A carbon interstitial (C_i) in SeZn was studied in r2SCAN with HSE06 band edges (remark: a lower state may be missing; the host's gap may be too narrow), where its (2+/+) thermodynamic transition level above the valence band edge equals 0.31 eV, its (2+/+) thermodynamic transition level below the conduction band edge equals 2.11 eV, its (+/0) thermodynamic transition level above the valence band edge equals 0.94 eV, its (+/0) thermodynamic transition level below the conduction band edge equals 1.48 eV, its (0/-) thermodynamic transition level above the valence band edge equals 1.93 eV and its (0/-) thermodynamic transition level below the conduction band edge equals 0.49 eV.